Simulation summary

formula	space group	system	method	calculated band gap [eV]
ordered Sc<sub>0.625</sub>Ga<sub>0.375</sub>N	P2/m	-	DSH	2.35
Pt4Ge	P-1	-	HSE06 hybrid DFT	0.00
NbRu<sub>5</sub>Si<sub>4</sub>	P4/mmm	-	HSE06 hybrid DFT	0.00
HfSnPtS<sub>6</sub>	P3m1	lattice parameters set to HfSnPtSe<sub>6</sub> values	evGW0@r²SCAN	1.61